Calculated properties

[PBEsol on r²SCAN geometries] AlTiN2 [I41/amd], Ir_Ti defect, alloy with an ordered atomic arrangement (remark: not checked against measurements): dissolution energy of Ir with elemental bulk Ir and Ti as reference states = 5.61 eV